First-principles data

crystal & space group & system & theory & remark & result \\
\hline
AgO$_4$SrV & P2$_1$/m, no. 11 & neutral silver monovacancy, 28-atom cell, μ$_i$ = μ$_i$(pure element) & r2SCAN meta-GGA & doubtful: it includes the strain energy of another functional's geometry & formation energy 1.05 eV \\
NiTaO4 & I41md & (110) surface, 4.6 Å film & r2SCAN meta-GGA & - & largest local magnetic moment (spin contribution) 0.918 Bohr magnetons \\
orthorhombic black P & - & - & DFT (PBEsol) & - & DOS near E$_F$ (about ±0.4 eV) 0.085 states/eV per atom \\
Au$_2$CaMg & R$\bar{3}$m, no. 166 & - & HSEsol & - & DOS near E$_F$ (about ±0.2 eV) 0.391 states/eV per atom; mean magnitude of the group velocity on the Fermi surface 9.000 10⁵ m/s \\
Se$_6$TeTi$_2$ & - & vanadium replacing tellurium in a sheet, 1 out of 5 & HSE06 hybrid DFT & doubtful & calculated largest energy gap near the Fermi level 0.565 eV; calculated energy gap between occupied and unoccupied states 0.565 eV \\
AlCoHf$_3$InZr$_3$ & P$\bar{6}$, no. 174 & - & r2SCAN meta-GGA & - & mean atomic volume 20.4 A^3/atom \\
Sc$_2$Te$_3$ & R$\bar{3}$, no. 148 & - & SCAN+rVV10 & - & formation energy -1.36 eV atom⁻¹ \\
Ti2Pd9Al & P4/mmm & Ga substituting for Al, 1 in 4 & BEEF-vdW & - & DOS near E$_F$ (about ±0.4 eV) 0.475 states/eV per atom \\
Hf$_3$MgN(110) surface & Cmcm, no. 63 & 9.4 Å thick layer & HSE06 hybrid DFT & - & calculated energy gap 0.00 eV \\
MoNb$_5$ & Cmmm, no. 65 & - & SG4 & - & DOS near E$_F$ (about ±0.2 eV) 1.176 states/eV per atom \\
WMoSe2Te2 & - & neutral Te vacancy in a sheet, 36-atom cell, from the pure elements & HSE06 hybrid DFT & - & formation energy 2.53 eV \\
O$_5$TaV & Pnma, no. 62 & arsenic replacing oxygen (site 1 of 4), 1 out of 20 & r2SCAN meta-GGA & doubtful & calculated largest energy gap near the Fermi level 0.808 eV \\
Ba$_3$Ge$_2$In$_4$ & C2/m, no. 12 & neutral indium monovacancy (next to 1 Ge and 2 In), 27-atom cell, μ$_i$ = μ$_i$(pure element) & HSE06 hybrid DFT & doubtful: it includes the strain energy of another functional's geometry & formation energy 1.21 eV \\
CaCs$_2$S$_4$Zn$_2$ & C2/m, no. 12 & - & WC & - & mean atomic volume 25.6 A^3/atom \\
Ta3TiV4Si4 & I4mm & - & r2SCAN meta-GGA & - & crystallographic density D$_x$ 8.661 g cm⁻³; nearest-neighbor distance averaged over all atoms 2.541 Å; lattice constant a 4.996 Å; unit cell dimension c 13.93 Å; mean bond length at the Ta site for 5-fold coordination 2.609 Å; mean bond length at the Ti site for 5-fold coordination 2.606 Å \\
As$_2$Sc$_6$SeTe$_3$ & C2/m, no. 12 & neutral scandium monovacancy (next to 1 As, 2 Se and 3 Te), 36-atom cell, μ$_i$ = μ$_i$(pure element) & r2SCAN meta-GGA & - & formation energy 1.04 eV \\
In4P3As & I212121 & S substituting for As, 1 in 4 & GAM & doubtful: it includes the strain energy of another functional's geometry & substitution energy 0.05 eV \\
Ca$_2$N$_2$Ni & I4/mmm, no. 139 & indium replacing nickel, 1 out of 6 & PBEsol+SOC & - & largest local magnetic moment (spin contribution) 0.917 Bohr magnetons; largest absolute orbital contribution to an atom's magnetic moment 0.102 Bohr magnetons \\
Ni$_2$PdSi$_4$ & R$\bar{3}$m, no. 166 & gallium replacing silicon (9-fold site), 1 out of 16 & rMS-RPBEl & - & DOS near E$_F$ (about ±0.4 eV) 0.274 states/eV per atom \\
AuCu$_2$InSn$_4$ & P$\bar{3}$m1, no. 164 & - & BEEF-vdW & doubtful: it includes the strain energy of another functional's geometry & formation energy 0.02 eV atom⁻¹ \\
Ba$_4$Ga$_2$O & P2$_1$/m, no. 11 & neutral gallium self-interstitial, 28-atom cell, μ$_i$ = μ$_i$(pure element) & HSE06 hybrid DFT & doubtful: it includes the strain energy of another functional's geometry & formation energy -0.95 eV \\
Rh$_5$W$_3$ & Amm2, no. 38 & - & mBEEF & - & DOS near E$_F$ (about ±0.4 eV) 0.726 states/eV per atom \\
Zr2MoRh & P4/mmm & Pb substituting for Mo, 1 in 8 & r2SCAN meta-GGA & - & substitution energy -0.07 eV \\
Cu$_9$Mg$_2$Y & C2/m, no. 12 & - & GAM & - & DOS near E$_F$ (about ±0.4 eV) 0.425 states/eV per atom \\